Calculated properties

Formula  Case  Functional  Remark  pre-reaction adsorption energy (negative = favorable) [eV]  ΔE (separated reactants → separated products) [eV]  ΔE_rxn from isolated reactants to adsorbed products (before desorption) [eV]  Energy required to desorb the volatile reaction product [eV]
bare siloxane-reconstructed α-quartz SiO₂(0001)  etch step (*O)SiF3 + Cl2(g) → *OCl + SiClF3(g) (Cl2 breaking the last Si-O back bond; once the site has reacted with 3 HF), supercell cross-section 1.44 nm²  HSE06-D3(BJ)//r2SCAN+rVV10 with a CCSD(T) cluster correction  not checked against measurements  -0.23  1.46  1.23  0.23